Calculated properties

- Ti$_{2}$V$_{2}$CN$_{3}$ [R$\bar{3}$m, No. 166], (11$\bar{2}$0) slab, 5.9 Å film: HSE computed bandgap 0.00 eV
- La$_{3}$Pd$_{2}$CuAl$_{3}$ [P$\bar{6}$2m, No. 189], (10$\bar{1}$0) slab, 12.5 Å film: r²SCAN computed bandgap 0.00 eV
- La$_{2}$HfZrPt$_{2}$ [Ibam, No. 72], (001) slab, 4.7 Å film: HISS computed bandgap 0.00 eV
- GdP$_{5}$ [P2$_{1}$/m, No. 11], (001) slab, 5.2 Å film: HSE (remark: doubtful: the cells may differ in a second way, such as a distortion that only some of them made, so their differences needn't come from the stated change) computed bandgap 0.00 eV
- CoNi2Ga3 [P4/mmm]: HSE computed bandgap 0.00 eV
- CsUTiTe5 [Pmma]: HSE computed bandgap 0.00 eV
- AgAl [P63/m], (0001) surface, 9.4 Å film: HSE computed bandgap 0.00 eV
- Pt6Cu5Sb, (001) film, about 12 Å thick (on the ordered crystal's own axes), with Ni for the outermost Cu: HSE computed bandgap 0.00 eV
- CaGa4 [I4/mmm]: HSE computed bandgap 0.00 eV
- InAlPSb [P3m1, No. 156], (11$\bar{2}$0) slab, 10.6 Å film: r²SCAN computed bandgap 1.12 eV
- Y$_{2}$Sc$_{6}$AlGaN$_{10}$ [C2, No. 5]: evGW0@PBEsol computed bandgap 1.27 eV
- Cu$_{4}$TiTe$_{4}$ [I$\bar{4}$2m, No. 121]: SCAN computed bandgap 1.06 eV